First-principles data

crystal & space group & functional & result \\
\hline
La2Cu4AlSn3 & P-4m2 & r2SCAN & mean Bader charge (La) 1.50 e; mean Bader charge (Cu) -0.64 e; mean Bader charge (Al) 0.78 e; mean Bader charge (Sn) -0.40 e \\
FeCoGaAl & Pmmm & r2SCAN & mean Bader charge (Fe) -0.88 e; mean Bader charge (Co) -0.98 e; mean Bader charge (Ga) 0.03 e; mean Bader charge (Al) 1.84 e \\